Computed values

r²SCAN predicts that the (010) facet of MgZr₂In₃ (space group Cmmm, no. 65) has a specific surface energy of 1.19 J/m^2.